Computed values

At the RPBE//rev-vdW-DF2 level, the surface reaction SiCl₃N(CH₃)₂_ads → N(CH₃)₂_ads + SiCl₃_ads on CoSi₂(111), Si termination (remark: only an estimate, as no saddle converged) shows an E_TS relative to the gas-phase reactant of 2.04 eV. At the RPBE//rev-vdW-DF2 level, the reaction SiH3CH3* → CH3* + SiH3* on Si-terminated IrSi(011) (axes b < a < c) (remark: it probably has a faster way to split; further bonds break past the saddle) shows an E_TS relative to the gas-phase reactant of 1.89 eV. At the optB88-vdW//rev-vdW-DF2 level, the reaction Al(dmap)Cl2* → Al(dmap)Cl* + Cl* on Al/Ni-terminated NiAl(110) (dmap: 1-dimethylamino-2-propoxide) (remark: the same calculation in rev-vdW-DF2 missed its lab check; the saddle has no imaginary mode on a rigid slab; the top lies below the separated reactants or products) shows an E_TS relative to the gas-phase reactant of -1.79 eV. At the r²SCAN+rVV10//rev-vdW-DF2 level, HCOOH* → HCOO* + H* on Rh(111) precovered with 6.0 Cl/nm² (1.01 nm² of surface per periodic cell) (remark: the same calculation in rev-vdW-DF2 missed its lab check on clean surfaces' barriers; any barrier to entering the layer is left out; the slab's lower magnetic state isn't used) shows an E_TS relative to the gas-phase reactant of -0.33 eV. According to optB88-vdW//rev-vdW-DF2, the reaction Ru(chd)(CO)3* → Ru(cyclo[CH2CHCHCHCHCH])(CO)3* + H* on Al-terminated RuAl(100) (chd: 1,3-cyclohexadiene) (remark: the same calculation in rev-vdW-DF2 missed its lab check; the barrier may be too low, as DFT didn't follow the whole path) has an E_TS relative to the gas-phase reactant of -0.70 eV. According to optB88-vdW//rev-vdW-DF2, the reaction SiO* → O* + Si* on Ru/Si-terminated CsCl-type RuSi(110) (remark: the same calculation in rev-vdW-DF2 missed its lab check) has an E_TS relative to the gas-phase reactant of -1.05 eV. At the optB88-vdW//rev-vdW-DF2 level, the reaction Ru(cymene)(tmm)* → Ru(cymene)* + tmm* on Ru(0001) precovered with 10.1 H per nm² (1.59 nm² cell, cymene: p-cymene, tmm: trimethylenemethane) (remark: the same calculation in rev-vdW-DF2 missed its lab check on clean surfaces' barriers; the search may have missed a lower arrangement of the layer; the path may rise further; any barrier to entering the layer is left out; only an estimate, as no saddle converged) shows an E_TS relative to the gas-phase reactant of -1.18 eV. According to r²SCAN+rVV10//rev-vdW-DF2, CH₃OH* → CH₂OH* + H* on Ir(111) precovered with 13.6 F/nm² (1.03 nm² of surface per periodic cell) (remark: the same calculation in rev-vdW-DF2 missed its lab check on clean surfaces' barriers; any barrier to entering the layer is left out) has an E_TS relative to the gas-phase reactant of -1.74 eV.